CHC/Mo(111), surface cell area 1.2 nm²
functional: RPBE//rev-vdW-DF2
remark: the surface itself rearranges; at best metastable in rev-vdW-DF2; a forced packing, past saturation
integral formation energy per adsorbate at 14.1 nm⁻², CH4(g)/H2(g) references: 3.78 eV

P adatom overlayer on Si-terminated MoSi2(112) (tetragonal phase), surface cell area 1.24 nm²
functional: rev-vdW-DF2
remark: not checked against measurements; the surface itself rearranges; lies above a mixture of thinner and denser layers in rev-vdW-DF2
integral formation energy per adsorbate at 9.7 nm⁻², PH3(g)/H2(g) references: -0.61 eV

CN/Rh(211), surface cell area 1.07 nm²
functional: optB88-vdW//rev-vdW-DF2
Ē_f per adsorbate (θ = 9.4 nm⁻², zero of energy: CH4(g), NH3(g), H2(g)): 2.24 eV
Ē_f per adsorbate (θ = 10.3 nm⁻², zero of energy: CH4(g), NH3(g), H2(g)): 2.33 eV
Ē_f per adsorbate (θ = 11.2 nm⁻², zero of energy: CH4(g), NH3(g), H2(g)): 2.52 eV

an adlayer of OH on Al-terminated RuAl(100), 1.07 nm² cell
functional: r2SCAN+rVV10//rev-vdW-DF2
remark: not checked against measurements
integral formation energy per adsorbate at 0.9 nm⁻², H2O(g)/H2(g) references: -1.34 eV
integral formation energy per adsorbate at 3.7 nm⁻², H2O(g)/H2(g) references: -1.56 eV
integral formation energy per adsorbate at 5.6 nm⁻², H2O(g)/H2(g) references: -1.54 eV
integral formation energy per adsorbate at 7.4 nm⁻², H2O(g)/H2(g) references: -1.44 eV
integral formation energy per adsorbate at 14.9 nm⁻², H2O(g)/H2(g) references: -1.23 eV

SiH3 adsorbed on Ni-terminated δ-Ni2Si(100) (axes b < a < c), surface cell area 1.05 nm²
functional: rev-vdW-DF2
remark: not checked against measurements
integral formation energy per adsorbate at 1.0 nm⁻², SiH4(g)/H2(g) references: -1.87 eV
integral formation energy per adsorbate at 1.9 nm⁻², SiH4(g)/H2(g) references: -1.89 eV
integral formation energy per adsorbate at 2.9 nm⁻², SiH4(g)/H2(g) references: -1.57 eV
integral formation energy per adsorbate at 3.8 nm⁻², SiH4(g)/H2(g) references: -1.42 eV
integral formation energy per adsorbate at 4.8 nm⁻², SiH4(g)/H2(g) references: -1.32 eV
integral formation energy per adsorbate at 5.7 nm⁻², SiH4(g)/H2(g) references: -1.12 eV

an adlayer of CHC on Si/Ti-terminated C54-TiSi2(131) (axes a < b < c), 1.11 nm² cell
functional: RPBE//rev-vdW-DF2
remark: not checked against measurements
integral formation energy per adsorbate at 0.9 nm⁻², CH4(g)/H2(g) references: 3.16 eV
integral formation energy per adsorbate at 1.8 nm⁻², CH4(g)/H2(g) references: 3.15 eV
integral formation energy per adsorbate at 2.7 nm⁻², CH4(g)/H2(g) references: 3.26 eV
integral formation energy per adsorbate at 4.5 nm⁻², CH4(g)/H2(g) references: 3.43 eV
integral formation energy per adsorbate at 5.4 nm⁻², CH4(g)/H2(g) references: 3.53 eV

N/Ti-terminated TiN(100) with an adlayer of C atoms, surface cell area 1.07 nm²
functional: optB88-vdW//rev-vdW-DF2
remark: not checked against measurements; the surface itself rearranges; at best metastable in rev-vdW-DF2
integral formation energy per adsorbate at 7.5 nm⁻², CH4(g)/H2(g) references: 3.33 eV

an adlayer of CH3CH(CH3)O on Si/Ti-terminated Ti5Si3(0001), 1.44 nm² cell
functional: r2SCAN+rVV10//rev-vdW-DF2
remark: not checked against measurements; run without spin, with rev-vdW-DF2's change with spin added; the program warned about an electronic state
Ē_f per adsorbate (θ = 0.7 nm⁻², zero of energy: CH4(g), H2O(g), H2(g)): -0.61 eV
Ē_f per adsorbate (θ = 1.4 nm⁻², zero of energy: CH4(g), H2O(g), H2(g)): -0.58 eV
Ē_f per adsorbate (θ = 2.8 nm⁻², zero of energy: CH4(g), H2O(g), H2(g)): -0.20 eV
Ē_f per adsorbate (θ = 3.5 nm⁻², zero of energy: CH4(g), H2O(g), H2(g)): 0.02 eV
Ē_f per adsorbate (θ = 4.2 nm⁻², zero of energy: CH4(g), H2O(g), H2(g)): 0.20 eV
Ē_f per adsorbate (θ = 4.9 nm⁻², zero of energy: CH4(g), H2O(g), H2(g)): 0.40 eV

Al-terminated Al3Ta(110) with an adlayer of N atoms, surface cell area 1.4 nm²
functional: r2SCAN+rVV10//rev-vdW-DF2
remark: not checked against measurements; the surface itself rearranges; at best metastable in rev-vdW-DF2; may be far too high, as forms that rebuild the surface were set aside
average formation energy per adsorbate with respect to N2 gas, 12.2 adsorbates/nm²: -0.94 eV

NH-covered Si-terminated IrSi(011) (cell axes b < a < c), surface cell area 1.57 nm²
functional: RPBE//rev-vdW-DF2
remark: not checked against measurements; the surface itself rearranges
integral formation energy per adsorbate at 10.2 nm⁻², NH3(g)/H2(g) references: 0.74 eV

CH3COCHCOCH3 adsorbate layer on the ruthenium (10-15) surface, 1.35 nm² cell, acac: acetylacetonate
functional: RPBE//rev-vdW-DF2
remark: not checked against measurements; a forced packing, past saturation
Ē_f per adsorbate (θ = 5.2 nm⁻², zero of energy: CH4(g), H2O(g), H2(g)): 7.28 eV

I/HfSi(210) (atomic adlayer, Si-terminated substrate, b < c < a), surface cell area 1.07 nm²
functional: RPBE//rev-vdW-DF2
remark: not checked against measurements; at best metastable in rev-vdW-DF2
average formation energy per adsorbate with respect to I2 gas, 8.4 adsorbates/nm²: -0.59 eV

adsorbed layer of O atoms on Cu(111), surface cell area 0.9 nm²
functional: rev-vdW-DF2
remark: the surface itself rearranges; at best metastable in rev-vdW-DF2
average formation energy per adsorbate with respect to O2 gas, 8.9 adsorbates/nm²: -1.48 eV

CH2CHCH2/Ir(211), surface cell area 1.09 nm²
functional: r2SCAN+rVV10//rev-vdW-DF2
remark: a forced packing, past saturation
integral formation energy per adsorbate at 6.4 nm⁻², CH4(g)/H2(g) references: 2.58 eV
integral formation energy per adsorbate at 7.3 nm⁻², CH4(g)/H2(g) references: 3.06 eV

an adlayer of CHC on Si-terminated CoSi2(111), 1.12 nm² cell
functional: rev-vdW-DF2
remark: not checked against measurements; the surface itself rearranges; may be far too high, as forms that rebuild the surface were set aside
integral formation energy per adsorbate at 15.2 nm⁻², CH4(g)/H2(g) references: 4.04 eV

layer of adsorbed CHC on the Al-terminated γ-TiAl(110) slab, surface cell area 1.37 nm²
functional: optB88-vdW//rev-vdW-DF2
remark: not checked against measurements; the surface itself rearranges
integral formation energy per adsorbate at 8.8 nm⁻², CH4(g)/H2(g) references: 2.79 eV

Ni(111) surface with an ethylcyclopentadienyl adlayer, surface cell area 0.85 nm²
functional: RPBE//rev-vdW-DF2
remark: not checked against measurements
integral formation energy per adsorbate at 1.2 nm⁻², CH4(g)/H2(g) references: 7.75 eV
integral formation energy per adsorbate at 2.4 nm⁻², CH4(g)/H2(g) references: 8.17 eV
integral formation energy per adsorbate at 3.5 nm⁻², CH4(g)/H2(g) references: 8.81 eV

layer of atomically adsorbed fluorine on the Si termination of ZrSi2(021) (axis convention c < a < b), surface cell area 0.92 nm²
functional: optB88-vdW//rev-vdW-DF2
remark: not checked against measurements; the surface itself rearranges
average formation energy per adsorbate with respect to F2 gas, 6.6 adsorbates/nm²: -4.18 eV
average formation energy per adsorbate with respect to F2 gas, 10.9 adsorbates/nm²: -4.13 eV
average formation energy per adsorbate with respect to F2 gas, 13.1 adsorbates/nm²: -4.10 eV

an adlayer of atomic Ru on Ru/Si-terminated CsCl-type RuSi(110), 0.97 nm² cell
functional: rev-vdW-DF2
remark: not checked against measurements; lies above a mixture of thinner and denser layers in rev-vdW-DF2; the program warned about an electronic state
integral formation energy per adsorbate at 8.2 nm⁻², Ru(s) reference: 1.16 eV
integral formation energy per adsorbate at 14.4 nm⁻², Ru(s) reference: 0.82 eV

adsorbed layer of P atoms on Co(0001), surface cell area 0.85 nm²
functional: RPBE//rev-vdW-DF2
remark: not checked against measurements
integral formation energy per adsorbate at 14.1 nm⁻², PH3(g)/H2(g) references: -0.57 eV
integral formation energy per adsorbate at 16.5 nm⁻², PH3(g)/H2(g) references: -0.44 eV
integral formation energy per adsorbate at 18.8 nm⁻², PH3(g)/H2(g) references: -0.34 eV

acac-covered RhAl(110) with Al/Rh termination, 1.01 nm² cell, acac: acetylacetonate
functional: optB88-vdW//rev-vdW-DF2
remark: not checked against measurements; the surface itself rearranges
Ē_f per adsorbate (θ = 4.9 nm⁻², zero of energy: CH4(g), H2O(g), H2(g)): 4.45 eV

an adlayer of CH3C on Ni/Si-terminated NiSi(111), 1.16 nm² cell
functional: RPBE//rev-vdW-DF2
remark: not checked against measurements; the surface itself rearranges; at best metastable in rev-vdW-DF2; a forced packing, past saturation
integral formation energy per adsorbate at 11.2 nm⁻², CH4(g)/H2(g) references: 3.66 eV

adsorbed layer of Al atoms on Pt(111), surface cell area 1.29 nm²
functional: optB88-vdW//rev-vdW-DF2
remark: not checked against measurements
integral formation energy per adsorbate at 0.8 nm⁻², Al(s) reference: -1.70 eV
integral formation energy per adsorbate at 2.3 nm⁻², Al(s) reference: -1.59 eV
integral formation energy per adsorbate at 4.7 nm⁻², Al(s) reference: -1.59 eV
integral formation energy per adsorbate at 7.0 nm⁻², Al(s) reference: -1.41 eV
integral formation energy per adsorbate at 9.3 nm⁻², Al(s) reference: -1.33 eV
integral formation energy per adsorbate at 11.7 nm⁻², Al(s) reference: -1.20 eV

Si-terminated NbSi2(10-12) with an adlayer of O atoms, surface cell area 1.53 nm²
functional: RPBE//rev-vdW-DF2
remark: not checked against measurements; the surface itself rearranges
average formation energy per adsorbate with respect to O2 gas, 2.0 adsorbates/nm²: -3.32 eV
average formation energy per adsorbate with respect to O2 gas, 5.9 adsorbates/nm²: -3.27 eV
average formation energy per adsorbate with respect to O2 gas, 7.8 adsorbates/nm²: -3.25 eV
average formation energy per adsorbate with respect to O2 gas, 11.7 adsorbates/nm²: -3.25 eV
average formation energy per adsorbate with respect to O2 gas, 13.7 adsorbates/nm²: -3.25 eV
average formation energy per adsorbate with respect to O2 gas, 15.6 adsorbates/nm²: -3.21 eV